layered hexagonal phase of AlN with a boron cation fraction of 8.33%, constrained to stay flat, clamped to the wurtzite phase's (0001) plane at -1% biaxial strain, one quasi-random Al44B4N48 cell by r²SCAN+rVV10 -> mean net Bader charge of Al 2.52 e, mean net Bader charge of B 2.31 e, mean net Bader charge of N -2.50 e
gas-phase dissociation acnac⁻ → CH3NCCHC(O)CH3⁻ + CH3, parent molecule: the neutral radical of the 4-methylamino-3-penten-2-onato ligand by ωB97M-V//ωB97X-D3(BJ) (remark: not checked against measurements) -> dissociation energy at 0 K 3.63 eV
GaN, B dopant on a Ga site, net spin 1 μB at charge +1 and 0 μB at charge 0 by HSE (remark: such energies were too low in their lab check) -> photon energy of vertical emission on electron capture at charge +1, if radiative 1.78 eV, Franck-Condon photoionization energy for hole release from charge +1 1.43 eV
*N2H4 + *O → *NH2NH + *OH on Ru(10-15) by optB88-vdW//rev-vdW-DF2 (remark: the same calculation in rev-vdW-DF2 missed its lab check; the barrier may be too low, as DFT didn't follow the whole path) -> reaction barrier referenced to the separately adsorbed reactants 0.67 eV
the reaction CCCCC* → CCCC* + C* on Al/Ni-terminated NiAl(110) by harmonic transition-state theory on RPBE//rev-vdW-DF2 -> 200 °C forward rate constant, log10(k/s⁻¹) -5.0, 300 °C forward rate constant, log10(k/s⁻¹) -1.9, 400 °C forward rate constant, log10(k/s⁻¹) 0.3, log10 kb (s⁻¹ per site, unit coverages) at 300 °C 3.6
bare Cu(100) surface, ordered monolayer of the alkyne C20H38 (R-C≡CH → RCC* + ½ H2, R = octadecyl), 5.26 molecules per nm², 2 per cell by BEEF-vdW on rev-vdW-DF2 geometries (remark: not checked against measurements) -> monolayer formation energy per molecule from the uncoated substrate and the vapor (negative values favorable) -1.53 eV, surface work function prior to functionalisation 4.74 eV
polar orthorhombic HfO2 whose cation sites are 6.25% Y and 6.25% Sc, with 3.12% of the O sites vacant to compensate, stress-free, one quasi-random Hf28Y2Sc2O62 cell by r²SCAN+rVV10 (remark: not checked against measurements) -> lattice parameter a 5.233 Å, lattice constant b 5.032 Å, unit-cell parameter c 5.085 Å
low-density amorphous InGaZnO4 (4.75 g/cm³), O atom (bonded to 2 In, 1 Ga and 1 Zn; 3.30 Å from the defect) at an O vacancy (charge +2; the missing O was bonded to 1 In and 2 Ga; nearest metals In at 2.0 Å, Ga at 2.7 Å, Ga at 3.0 Å, Ga at 3.2 Å and Ga at 3.7 Å) by r²SCAN (remark: not checked against measurements; a learned potential made the glass; includes a lasting rearrangement of the glass; without the cell's charged background, about 0.2 eV higher per unit of positive charge; with the core hole its sign may differ) -> initial-state O 1s core-level binding energy shift relative to the O average in the defect-free film 0.23 eV, initial-state contribution to the O 1s binding energy shift, referenced to the same atom with no defect present -0.26 eV
fluorinated wurtzite ZnO(10-10), with 11.9 F per nm², ligand transfer F* + Ga(CH3)3 → CH3* + GaF(CH3)2, which hands CH3 to a top Zn atom (originally bonded to 4 F and 1 O), 1.34 nm² cell by RPBE//r²SCAN+rVV10 (remark: not checked against measurements; the surface is metastable, as it has a lower form) -> initial-state adsorption energy E_ads (negative values indicate binding) 0.41 eV, reaction energy at infinite separation of both reactants and products 0.34 eV, E(adsorbed products) − E(separated reactants) 0.18 eV, E_des of the gaseous product 0.16 eV, reaction energy with the surface in its lowest-energy configuration found, separated reactants to separated products -0.10 eV
C (Fd-3m), complex formed by a substitutional As dopant and a substitutional N dopant, in its lowest form at each charge by HSE (remark: the pair may not be bound) -> charge-state +2 relaxation volume, Fermi level pinned to the valence band edge 10.6 Å³, relaxation volume in charge state +2 with the Fermi level at the conduction band minimum 12.3 Å³, strain derivative of the defect formation energy, dE_f/dε, for biaxial tension in the (001) plane, q = +2, EF at the VBM -549 meV/%, strain derivative of the defect formation energy for uniaxial stress along [110] (tensile strain positive), charge state +2, EF at the VBM, minimum over defect orientations -282 meV/%, max. dE_f/dε over orientations (uniaxial stress ∥ [110], tensile ε > 0, q = +2, EF = E_VBM) -261 meV/%
Si3Ge (P-4m2) with As on 3.12% of the Ge sites (3.8×10²⁰ cm⁻³), ordered alloy, periodic array of neutral dopants, at the undoped r2SCAN lattice, no spin-orbit coupling by TASK on r²SCAN geometries (remark: not checked against measurements) -> relative band velocity at EF (doped/undoped, with the dopant-array band-folding correction) 1.01, spectral weight of the band crossing EF after unfolding 90 %, As band character at EF 5.0 %, fraction of the band on the replaced host atom prior to doping, at the Fermi surface 1.3 %
amorphous Ga-Zn mixed oxide with a molar Ga-to-Zn ratio of 2:1, Ga atom (neighbours O at 1.82, 1.84 and 1.86 Å; nearest metal Ga at 2.91 Å; 1.68 Å from the defect) with the most spin in its sphere at an O vacancy (charge +1; the missing O was bonded to 2 Ga and 1 Zn; nearest metals Ga at 1.7 Å, Ga at 1.8 Å, Zn at 2.2 Å, Zn at 3.0 Å and Ga at 3.0 Å) by r²SCAN (remark: a learned potential made the glass; this form is never the stable one in HSE06) -> site-projected s spin magnetisation (PAW sphere) 0.077 electrons, p-orbital spin population in the atom's PAW sphere 0.098 electrons, d-orbital spin population in the atom's PAW sphere 0.008 electrons